First-principles data

compound  functional  relative total energy (Pa-3 phase taken as zero) [meV per atom]
stishovite (silica)  r2SCAN-L  -376.4